Ta (tantalum metal) (space group Im-3m) (under a constant hydrostatic pressure of 4 GPa, in tension along [111], other stresses relaxed, stress and strain counted from the hydrostatic state) was studied in DFT-r2SCAN (remark: the structure may change to another form before the highest stress; past the first instability in r2SCAN), where its smallest tantalum–tantalum separation at maximum stress between atoms that were neighbours at zero strain equals 2.77 Å and its max. Ta-Ta interatomic distance at max. stress (zero-strain neighbor list) equals 3.91 Å.
the gas-phase reaction SiH2(PH3) → SiH2 + PH3 was studied in a collision-limit estimate on CCSD(T)//PBE0-D3(BJ) (remark: not checked against measurements), where its log10 of the upper-bound first-order rate constant (s⁻¹) in the high-pressure limit at 200 °C equals 6.7, its log10 of the upper-bound first-order rate constant (s⁻¹) in the high-pressure limit at 300 °C equals 8.4 and its log10 of the upper-bound first-order rate constant (s⁻¹) in the high-pressure limit at 400 °C equals 9.6.
the gas-phase dissociative ionization e⁻ + NMe → N + CH3⁺ + 2 e⁻ was studied in B2GP-PLYP-D3(BJ)//ωB97X-D3(BJ) (remark: not checked against measurements), where its reaction threshold energy from thermochemistry at 0 K equals 12.84 eV.
SiBr2CH3/Mo3Si(110) (Si-terminated) was studied in optB88-vdW//rev-vdW-DF2 (remark: the same calculation in rev-vdW-DF2 missed its lab check), where its E_f (vs. CH4(g), SiH4(g), HBr(g), H2(g)) equals -3.00 eV.